YCu2Ge2 [I4/mmm], neutral Y vacancy, Y-rich
functional: r2SCAN
unrelaxed formation energy: 4.12 eV
change of net moment: 0.0 μB

α-FeSi2, neutral Si vacancy, Si-rich conditions
functional: r2SCAN
unrelaxed formation energy: 2.19 eV